DFT results

Task: estimate the rVV10 result for Bi1 O1 S2 Sb1 in P4/nmm, no. 129 (+1.5% biaxial strain in the (001) plane).
Answer: min. optical phonon freq. at Γ (imag. as negative) -151.2 1/cm

Task: estimate the DFT (PBEsol) result for C1 Ga1 Zr2 in R-3m, no. 166.
Answer: bulk modulus B0 136 GPa

Task: estimate the r2SCAN meta-GGA result for Co1 Ir1 Ni1 Ta1 in I-4m2, no. 119.
Answer: volume 13.3 A^3/atom

Q: What does r2SCAN meta-GGA give for Cl6 Cs1 Ge1 K1 in F-43m, no. 216?
A: The volume is 28.5 A^3/atom.

Q: What does HSE06 hybrid DFT give for Ga1 Hf1 In2 in I-4m2, no. 119?
A: The volume is 20.6 A^3/atom.

Q: What does r2SCAN meta-GGA give for Cs2Ac2SeS3 in Pm?
A: The highest Gamma-point phonon wavenumber of the calculated cell is 230.2 1/cm and the alloy formation enthalpy from the R-3m parent compounds CsAcS₂ and CsAcSe₂ is 3.262 meV/atom.

Task: estimate the DFT (PBEsol) result for C1 N2 Ta3 in Amm2, no. 38.
Answer: formation energy -1.01 eV atom⁻¹

Task: estimate the DFT (PBEsol) result for InGa2Sb3 in C222.
Answer: min. optical phonon freq. at Γ (imag. as negative) 41.61 1/cm, average κL at 300 K 10.77 W/m-K and average κL at 300 K (isotopically pure) 10.85 W/m-K

Q: What does DFT-LDA give for As1 Ga3 In1 N3 in Cm, no. 8?
A: The density of electronic states g(E) within roughly 0.2 eV on either side of the Fermi level is 0.060 states/eV per atom.

In the lab, Pt1 Ti3 (A15, Pm-3n) at ambient pressure shows a = 5.024 Å.
Task: estimate the r2SCAN meta-GGA result for Pt1 Ti3 in Pm-3n, no. 223 (at 1.5 GPa).
Answer: lattice parameter along the a axis 5.008 Å, theoretical density 8.957 g cm⁻³, average nearest-neighbor distance 2.578 Å, shortest Ti–neighbor distance in the first coordination shell 2.504 Å, first-shell Ti bond distance (max.) 3.067 Å and volumetric change -0.865 %

Q: What does r2SCAN meta-GGA give for Ga4P3As in P3m1 (+1% biaxial strain in the (11-20) plane)?
A: The min. optical phonon freq. at Γ (imag. as negative) is 59.60 1/cm, the mean electronic dielectric constant ε∞ is 9.692 and the isotropically averaged refractive index n(λ → ∞) is 3.113.

Q: What does r2SCAN+rVV10 give for ZrHf2TaN4 in P2/m (remark: doubtful: it includes the strain energy of another functional's geometry)?
A: The formation energy is -1.76 eV atom⁻¹.

Experimentally, Ga2Te3 (sphalerite, F-43m) has a band gap of 1.35 eV (298 K).
Q: What does r2SCAN+D3(BJ) give for gallium(III) telluride in Imm2, no. 44?
A: The theoretical energy gap is 0.52 eV.

Task: estimate the PET-OMat-S (machine-learned potential) result for ordered Sr₂.₅Ca₀.₅Ag₂Li in C2/m, no. 12.
Answer: formation energy -0.19 eV atom⁻¹

Task: estimate the r2SCAN meta-GGA result for Al4 Cu1 Rh3 in Pmmm, no. 47.
Answer: density of electronic states g(E) within roughly 0.2 eV on either side of the Fermi level 0.378 states/eV per atom

Task: estimate the DFT (PBEsol) result for indium phosphate in I4₁/amd, no. 141.
Answer: electron effective mass m* 0.34 m₀